Ag₂CuS₄Ti [I-42m], Cr substitutional on Ti (CrTi), 1 of 4 replaced; DFT-HSE06; substitution energy E_sub: 2.87 eV
In₂Ta₅Ti [I4/mmm]; DFT-r2SCAN; crystallographic density Dx: 13.24 g/cc; ⟨dNN⟩: 2.855 Å; unit-cell edge length a: 4.826 Å; c-axis lattice parameter: 12.73 Å; mean Ti–neighbor distance (8 nearest neighbors): 2.819 Å; mean Ta–neighbor distance (8 nearest neighbors): 2.872 Å
Al₂CTa₃ [P4₁32], (001) surface plane, 8.8-Å-thick slab; DFT-r2SCAN; work function φ: 4.05 eV
Al₂NiSr [R3m]; MS-PBEl; N(E) within ~0.4 eV of EF: 0.561 states/eV per atom
CK₂N₂ [C2/m], (100) surface plane, 5.4-Å-thick slab; HISS; calculated bandgap: 3.18 eV
Cd₅HgS₅Se [Pm]; DFT-r2SCAN; crystallographic density Dx: 5.306 g/cc; ⟨dNN⟩: 2.559 Å; unit-cell edge length a: 7.262 Å; lattice constant b: 4.200 Å; c-axis lattice parameter: 20.70 Å; interaxial angle β in the conventional cell: 96.70 degrees
AsBiK₆ [P-6m2]; DFT-r2SCAN; unit-cell edge length a: 5.995 Å; c-axis lattice parameter: 10.60 Å; crystallographic density Dx: 2.608 g/cc; ⟨dNN⟩: 3.434 Å; minimum distance between any two atoms: 3.416 Å
CP₃Se₃Y₈ [R-3m]; DFT-r2SCAN; unit-cell edge length a: 7.937 Å; c-axis lattice parameter: 19.86 Å
YTi2Co2 [I4/mmm]; SevenNet-0 (machine-learned potential) (remark: doubtful: it relaxed to a cell whose proportions differ from the given one's by over 8%); VRH shear modulus G: 29.88 GPa; Hill-averaged Young's modulus: 83.07 GPa; elastic modulus C11: 144.2 GPa; elastic modulus C12: 107.8 GPa; elastic modulus C13: 112.4 GPa; elastic modulus C33: 193.1 GPa
ordered Sn₀.₂₅Ge₀.₃₇₅Si₀.₃₇₅ [P3m1], Al substitutional on Ge (AlGe) (next to 3 Si and 1 Sn), 8.33% Al-doped, at a (0001) biaxial strain of -1.5% (ordered structure's axes); DFT-PBEsol; unit-cell edge length a: 4.033 Å; c-axis lattice parameter: 13.61 Å; average nearest-neighbor distance at the 4-coordinate dopant site: 2.485 Å; lattice volume change on a per-atom basis: 0.471 %
K2NaMnCl6 [I4/m], neutral Cl interstitial, 30-atom cell; DFT-r2SCAN (remark: doubtful); calculated widest DOS gap near the Fermi level EF: 1.210 eV
Al [I4/mmm], substitutional Ir (IrAl), Ir doping level: 6.25%; HSE12; N(E) within ~0.4 eV of EF: 0.321 states/eV per atom
AsIn₃NSb [Imm2]; DFT-PBEsol (remark: doubtful: it relaxed to a cell whose proportions differ from the given one's by over 8%); N(E) within ~0.4 eV of EF: 0.247 states/eV per atom
HgP2 [Pna21], (100) surface, 4.9 Å film; SevenNet-l3i5 (machine-learned potential); E_surf: 0.19 J/m2
HfIr₂Zn [Fm-3m], Ga substitutional on Zn (GaZn), 1 of 8 replaced; DFT-r2SCAN; unit-cell edge length a: 6.273 Å; average nearest-neighbor distance at the 8-coordinate dopant site: 2.704 Å; lattice volume change on a per-atom basis: 0.163 %
Ni₃Pt₄ [R3], neutral missing Pt atom (VPt) (site 1 of 2), 28 atoms per supercell; DFT-r2SCAN; N(E) within ~0.4 eV of EF: 0.966 states/eV per atom; spin polarization near the Fermi level: -50.01 %; net spin magnetization integrated over the cell: 16.16 μ_B; highest spin moment of any atom: 1.050 μ_B
LiLuNiSn [F-43m], neutral O interstitial, 32-atom cell, from the pure elements; DFT-HSE06 (remark: doubtful: it includes the strain energy of another functional's geometry); E_form: -1.89 eV
ScIn6GaN8 [C2/m], neutral N vacancy (site 4 of 4), 32-atom cell; DFT-r2SCAN; avg. 1NN radial relaxation around the defect (+ outward, − inward): 0.006 Å; displacement d_max of the most displaced host atom: 0.046 Å
Co2AuS4 [I41/amd]; DFT-r2SCAN; N(E) within ~0.4 eV of EF: 0.397 states/eV per atom
IrRh₃ [I4/mmm], (100) surface plane, 5.7-Å-thick slab; DFT-r2SCAN; N(E) within ~0.2 eV of EF: 1.405 states/eV per atom
AlInScY [F-43m], neutral missing Sc atom (VSc), 32 atoms per supercell; DFT-HSE06; N(E) within ~0.4 eV of EF: 0.397 states/eV per atom
MnTa₂W [Pmma], (001) surface plane, 8.8-Å-thick slab; DFT-r2SCAN; N(E) within ~0.2 eV of EF: 0.690 states/eV per atom
AgAuZr₂ [I4/mmm]; EAM (force field); bulk modulus B0: 125 GPa
ordered Ba₀.₅Sr₀.₅ [Fd-3m], (111) surface plane, 11.0-Å-thick slab; DFT-HSE06 (remark: doubtful: it includes the strain energy of another functional's geometry); E_surf: 0.41 J/m2
AlAu₂ [Cmc2₁], (010) surface plane, 8.8-Å-thick slab; DFT-HSE06; N(E) within ~0.2 eV of EF: 0.261 states/eV per atom
Br₃CsMn [P6₃/mmc]; HISS (remark: not the ground state); VRH shear modulus G: 3.56 GPa; Hill-averaged Young's modulus: 9.75 GPa; elastic modulus C11: 22.45 GPa; elastic modulus C12: 7.57 GPa; elastic modulus C13: 3.85 GPa; elastic modulus C33: 39.00 GPa; vs expt.: C33 39.3 GPa (single crystal, 298 K, ultrasonic phase comparison)
ClHgTl [P4/nmm], (100) surface plane, 6.5-Å-thick slab; DFT-r2SCAN; calculated smallest valence-to-conduction band gap at the same k-point: 2.775 eV
4H-CSi, neutral Ag interstitial defect (Agᵢ), 72 atoms per supercell; GFN1-xTB (tight binding); calculated widest DOS gap near the Fermi level EF: 2.184 eV; calculated highest occupied to lowest unoccupied eigenvalue gap: 0.000 eV; vs expt.: undoped CSi (4H, P63mc): band gap 3.3 eV (approximate)
Ca₂GaPd₆ [C2/m], (001) surface plane, 5.9-Å-thick slab; DFT-PBEsol (remark: doubtful); work function φ: 4.97 eV
AsGd₆O₈ [P3], middle pair; DFT-PBEsol (remark: doubtful); net spin magnetization integrated over the cell: 83.88 μ_B; highest spin moment of any atom: 6.849 μ_B
Al₄GaIn₂P₇ [Imm2], neutral missing In atom (VIn), 28 atoms per supercell; vdW-DF-C09 (remark: doubtful); calculated widest DOS gap near the Fermi level EF: 0.832 eV
In₂SbSe [P4/mmm], (110) surface plane, 14.8-Å-thick slab; DFT-PBEsol; N(E) within ~0.2 eV of EF: 0.279 states/eV per atom